Computed values

transition-state theory on r2SCAN+rVV10 (no better than guessing on published processes) predicts that the initial uptake of HfCl4 after the inhibitor butylphosphonic acid (100 Pa; a layer with a one-molecule gap in each cell wherever it stays) on clean Cu(111) compared with amorphous SiO2 with an OH density of 4.1 nm⁻² (under 10 Pa of precursor) (remark: this method missed its lab check on sticking probabilities; first steps on ideal surfaces, not a film's selectivity; one patch of a glass that a learned potential made; the slab has a lower form; this approach missed its lab check on selectivity; uptake on Cu(111) is rough; uptake on SiO2 may be too high) has a log10 of the uptake rate on Cu(111) over that on SiO2 (150 °C) of -9.8, a log10 of the uptake rate on Cu(111) over that on SiO2 (250 °C) of -8.8 and a log10 of the uptake rate on Cu(111) over that on SiO2 (350 °C) of -8.1.